According to r2SCAN, the (101) facet of Sr-Ag compound Sr8Ag (I4/mmm) (t_film = 8.4 Å) has an average nearest-neighbor distance ⟨dNN⟩ of 3.349 angstrom, a vertical distance between the film's topmost and bottommost nuclei of 7.218 angstrom and a smallest interatomic separation of 3.053 angstrom.
At the PBEsol level, the (111) surface of L12 ZrAl3 (Pm-3m) (4.7 Å film) shows an average nearest-neighbor distance ⟨dNN⟩ of 2.733 angstrom, a vertical distance between the film's topmost and bottommost nuclei of 2.741 angstrom and a smallest interatomic separation of 2.703 angstrom.
At the r2SCAN level, the (110) surface of Sr2Ca2In2N (I41/amd) (7.3 Å film) shows an average nearest-neighbor distance ⟨dNN⟩ of 2.503 angstrom, a vertical distance between the film's topmost and bottommost nuclei of 6.405 angstrom and a smallest interatomic separation of 2.183 angstrom.
According to PBEsol, the (001) facet of Sm2S3 (samarium sulfide) (Pnma) (t_film = 7.5 Å) has an average nearest-neighbor distance ⟨dNN⟩ of 2.704 angstrom, a vertical distance between the film's topmost and bottommost nuclei of 5.866 angstrom and a smallest interatomic separation of 2.656 angstrom.
At the r2SCAN level, the (001) facet of Ti2VC2 (titanium vanadium carbide) (C2/m) (t_film = 16.6 Å) shows an average nearest-neighbor distance ⟨dNN⟩ of 1.990 angstrom, a vertical distance between the film's topmost and bottommost nuclei of 15.25 angstrom and a smallest interatomic separation of 1.807 angstrom.
At the r²SCAN+D3(BJ) level, a nanosheet of WMoS2Te2 (Pm) (layer number N = 1) shows an average nearest-neighbor distance ⟨dNN⟩ of 2.513 angstrom, a vertical distance between the top and bottom atoms of 3.369 angstrom, a lattice parameter along the a axis of 3.350 angstrom and a lattice parameter b of 5.806 angstrom.
According to r2SCAN, the (10-10) surface of Mn2AlO6 (P-31m) (12.2 Å film) has an average nearest-neighbor distance ⟨dNN⟩ of 1.809 angstrom, a vertical distance between the film's topmost and bottommost nuclei of 11.15 angstrom and a smallest interatomic separation of 1.730 angstrom.
At the r2SCAN level, the (11-20) facet of Sr-Au-Bi compound SrAuBi (P-6m2) (t_film = 14.3 Å) shows an average nearest-neighbor distance ⟨dNN⟩ of 2.966 angstrom, a vertical distance between the film's topmost and bottommost nuclei of 12.72 angstrom and a smallest interatomic separation of 2.720 angstrom.
At the r2SCAN level, the (110) facet of Hf-Ti-Pd-Cu compound HfTiPdCu (P4mm) (t_film = 4.5 Å) shows an average nearest-neighbor distance ⟨dNN⟩ of 2.511 angstrom, a vertical distance between the film's topmost and bottommost nuclei of 2.248 angstrom and a smallest interatomic separation of 2.454 angstrom.
At the r2SCAN level, the (001) facet of Sr-Au-Sn compound SrAuSn2 (Cmcm) (t_film = 7.0 Å) shows an average nearest-neighbor distance ⟨dNN⟩ of 2.916 angstrom, a vertical distance between the film's topmost and bottommost nuclei of 5.230 angstrom and a smallest interatomic separation of 2.697 angstrom.
At the PBEsol level, InSbTe2 (10-10) (R-3m) (t_film = 3.8 Å) shows an average nearest-neighbor distance ⟨dNN⟩ of 2.965 angstrom, a vertical distance between the film's topmost and bottommost nuclei of 4.144 angstrom and a smallest interatomic separation of 2.827 angstrom.
At the r2SCAN level, the (110) facet of NiAlGe (nickel aluminum germanide) (F-43m) (t_film = 9.9 Å) shows an average nearest-neighbor distance ⟨dNN⟩ of 2.391 angstrom, a vertical distance between the film's topmost and bottommost nuclei of 7.900 angstrom and a smallest interatomic separation of 2.361 angstrom.
At the HSE06 level, the (110) facet of MgHgSe2 (magnesium mercury selenide) (I-42d) (t_film = 6.4 Å) shows an average nearest-neighbor distance ⟨dNN⟩ of 2.544 angstrom, a vertical distance between the film's topmost and bottommost nuclei of 4.699 angstrom and a smallest interatomic separation of 2.512 angstrom.
According to r2SCAN, the (10-10) facet of Ti6CoSe2 (titanium cobalt selenide) (P-62m) (t_film = 17.8 Å) has an average nearest-neighbor distance ⟨dNN⟩ of 2.523 angstrom, a vertical distance between the film's topmost and bottommost nuclei of 16.35 angstrom and a smallest interatomic separation of 2.305 angstrom.
At the r2SCAN level, the (10-10) facet of Y-Ru-Al-Sn compound Y3RuAl3Sn2 (P-62m) (t_film = 18.6 Å) shows an average nearest-neighbor distance ⟨dNN⟩ of 2.778 angstrom, a vertical distance between the film's topmost and bottommost nuclei of 17.18 angstrom and a smallest interatomic separation of 2.603 angstrom.
According to PBEsol, a (100)-oriented film of Fe-Pd-Ni compound Fe2Pd3Ni (thickness ≈ 12 Å, indexed as {112} in the underlying tetragonal cell, Co substituted for the outermost Fe) has an average nearest-neighbor distance ⟨dNN⟩ of 2.520 angstrom, a vertical distance between the top and bottom atoms of 10.40 angstrom and a minimum distance d_min from a substitution site to any atom in the rest of the slab of 2.447 angstrom.
According to HSE06, the (11-20) surface of Cs2PtF6 (P-3m1) (12.4 Å film) has an average nearest-neighbor distance ⟨dNN⟩ of 2.171 angstrom, a vertical distance between the film's topmost and bottommost nuclei of 11.81 angstrom and a smallest interatomic separation of 1.920 angstrom.
At the r2SCAN level, the (100) facet of Sc-Au compound ScAu3 (Pmmn) (t_film = 7.2 Å) shows an average nearest-neighbor distance ⟨dNN⟩ of 2.842 angstrom, a vertical distance between the film's topmost and bottommost nuclei of 4.954 angstrom and a smallest interatomic separation of 2.795 angstrom.
According to HSE06, the (010) facet of SrAg2Te2 (strontium silver telluride) (C2/c) (t_film = 8.8 Å) has an average nearest-neighbor distance ⟨dNN⟩ of 2.821 angstrom, a vertical distance between the film's topmost and bottommost nuclei of 7.194 angstrom and a smallest interatomic separation of 2.694 angstrom.
According to r2SCAN, the (11-20) facet of ScZrN2 (scandium zirconium nitride) (R-3m) (t_film = 8.0 Å) has an average nearest-neighbor distance ⟨dNN⟩ of 2.164 angstrom, a vertical distance between the film's topmost and bottommost nuclei of 6.196 angstrom and a smallest interatomic separation of 2.119 angstrom.
According to r2SCAN, the (010) surface of Au2SnBi2 (P21/m) (6.5 Å film) has an average nearest-neighbor distance ⟨dNN⟩ of 2.794 angstrom, a vertical distance between the film's topmost and bottommost nuclei of 5.259 angstrom and a smallest interatomic separation of 2.752 angstrom.
According to PBEsol, a (100)-oriented film of Ta-W-Mo compound TaWMo (thickness of about 13 Å, with substitution of the outermost Mo by Nb) has an average nearest-neighbor distance ⟨dNN⟩ of 2.678 angstrom, a vertical distance between the top and bottom atoms of 11.17 angstrom and a minimum distance d_min from a substitution site to any atom in the rest of the slab of 2.606 angstrom.
According to PBEsol, a (010) film of Ni2SnSb (about 10 Å thick (on the ordered crystal's own axes), with In for the outermost Sn) has an average nearest-neighbor distance ⟨dNN⟩ of 2.522 angstrom, a vertical distance between the top and bottom atoms of 8.921 angstrom and a minimum distance d_min from a substitution site to any atom in the rest of the slab of 2.574 angstrom.
According to r2SCAN, the (110) surface of Sc2RuCo (P4/mmm) (8.8 Å film) has an average nearest-neighbor distance ⟨dNN⟩ of 2.628 angstrom, a vertical distance between the film's topmost and bottommost nuclei of 6.662 angstrom and a smallest interatomic separation of 2.547 angstrom.
According to r2SCAN, the (110) facet of Sc5Bi4Te (scandium bismuth telluride) (I4/m) (t_film = 13.2 Å) has an average nearest-neighbor distance ⟨dNN⟩ of 2.885 angstrom, a vertical distance between the film's topmost and bottommost nuclei of 12.41 angstrom and a smallest interatomic separation of 2.785 angstrom.
At the PBEsol level, a (11-20)-oriented film of BaNiF6 (barium nickel fluoride) (thickness of about 11 Å, with substitution of the outermost F by Cl) shows an average nearest-neighbor distance ⟨dNN⟩ of 2.009 angstrom, a vertical distance between the top and bottom atoms of 11.77 angstrom and a minimum distance d_min from a substitution site to any atom in the rest of the slab of 2.346 angstrom.
According to r2SCAN, the (10-10) facet of Au-Ag compound Au2Ag7 (P-62m) (t_film = 13.7 Å) has an average nearest-neighbor distance ⟨dNN⟩ of 2.800 angstrom, a vertical distance between the film's topmost and bottommost nuclei of 11.68 angstrom and a smallest interatomic separation of 2.759 angstrom.
At the r2SCAN level, the (101) facet of Mg-Pd-Au compound Mg4Pd5Au (P4/mmm) (t_film = 12.6 Å) shows an average nearest-neighbor distance ⟨dNN⟩ of 2.665 angstrom, a vertical distance between the film's topmost and bottommost nuclei of 11.69 angstrom and a smallest interatomic separation of 2.566 angstrom.
According to r2SCAN, the (010) facet of Y6BiSe5 (yttrium bismuth selenide) (C2/m) (t_film = 12.3 Å) has an average nearest-neighbor distance ⟨dNN⟩ of 2.844 angstrom, a vertical distance between the film's topmost and bottommost nuclei of 10.51 angstrom and a smallest interatomic separation of 2.761 angstrom.
According to r2SCAN, the (11-20) surface of HfNbCN (P3m1) (6.2 Å film) has an average nearest-neighbor distance ⟨dNN⟩ of 2.098 angstrom, a vertical distance between the film's topmost and bottommost nuclei of 4.723 angstrom and a smallest interatomic separation of 1.970 angstrom.
According to HSE06+D3, a nanosheet of MgGeO3 (P2_1/m) (layer number N = 1) has an average nearest-neighbor distance ⟨dNN⟩ of 1.788 angstrom, a vertical distance between the top and bottom atoms of 6.303 angstrom, a lattice parameter along the a axis of 2.978 angstrom and a lattice parameter b of 5.477 angstrom.
At the r2SCAN level, pyrite-type PtO2 (001) (t_film = 7.4 Å) shows an average nearest-neighbor distance ⟨dNN⟩ of 1.954 angstrom, a vertical distance between the film's topmost and bottommost nuclei of 6.638 angstrom and a smallest interatomic separation of 1.885 angstrom.